First-principles data

When a Li substitutional on Ti (LiTi) in L12 TiPt3 in Pm-3m (1 in 8) is calculated with r²SCAN (remark: doubtful), the substitution energy is 0.66 eV.
When Ba substituting for Cs in Cs2Li2HfSe4 in C222 (1 in 8) is calculated with MACE-MPA-0 (machine-learned potential), the substitution energy is -0.24 eV.
We ran MS1 on an Ir substitutional on Al (IrAl) in Ti3Al in P63/mmc (1 in 6) (remark: doubtful: it includes the strain energy of another functional's geometry) and found that its substitution energy is -0.02 eV.
When Ta substituting for Nb in Zr3NbC2N2 in R-3m (1 in 4) is calculated with r²SCAN, the substitution energy is -0.16 eV.
When a P substitutional on S (PS) (site 2 of 2) in BaLaMn2S5 in P4/mmm (1 in 20) is calculated with r²SCAN (remark: not the ground state), the substitution energy is 2.26 eV.
When a Cu substitutional on Zn (CuZn) (site 3 of 4) in Zn4S3Se in R3m (1 in 16) is calculated with r2SCAN+rVV10, the substitution energy is 1.89 eV.
When a Ti substitutional on Hf (TiHf) in HfNiCuIn in F-43m (1 in 8) is calculated with r²SCAN, the substitution energy is 0.30 eV.
We ran r2SCAN+D3(BJ) on a Ba substitutional on W (BaW) (5-fold site) in La2W2O9 in P-1 (1 in 4) and found that its substitution energy is 8.29 eV.
We ran LDA on a K substitutional on Cs (KCs) in CsRb3Cu2P2 in Pm (1 in 4) (remark: doubtful: it includes the strain energy of another functional's geometry) and found that its substitution energy is 0.00 eV.
We ran r²SCAN on a Se substitutional on B (SeB) (9-fold site) in Ta3B4 in Immm (1 in 20) and found that its substitution energy is 6.35 eV.
We ran LDA on a Pb substitutional on Ge (PbGe) (site 3 of 4) in GeSiC in P1 (1 in 8) (remark: doubtful: it includes the strain energy of another functional's geometry) and found that its substitution energy is 1.48 eV.
We ran HSE06 on a P substitutional on N (PN) in NbCrN in P4/nmm (1 in 8) and found that its substitution energy is 4.27 eV.